the Fe₂PtNi(110) surface in Pmmm (8.6 Å film) was studied in PBE, where its electronic DOS in a window of about ±0.2 eV centered on the Fermi energy equals 0.893 states/eV per atom, its spin polarisation near the Fermi level equals -63.99 % and its largest atomic spin magnetic moment equals 2.934 Bohr magnetons.
the LiPd₂Sn(110) surface in Fm-3m (8.9 Å film) was studied in r²SCAN+rVV10, where its electronic DOS in a window of about ±0.2 eV centered on the Fermi energy equals 0.378 states/eV per atom.